Computed values

crystal, symmetry, case, theory, "near-Fermi-level density of states (DOS, window half-width ≈ 0.2 eV) [states/eV per atom]"
MgScS2, R-3m, "(11-20) surface, 3.6 Å film", HSE06, 0.622